First-principles data

| Formula | Space group | Functional | Remark | Enthalpy of mixing ΔH_mix from the P4/nmm end members CoNiP and CoNiAs [meV per atom] |
|---|---|---|---|---|
| Co4Ni4As3P | I4mm, no. 107 | WC | doubtful: it includes the strain energy of another functional's geometry | 6.865 |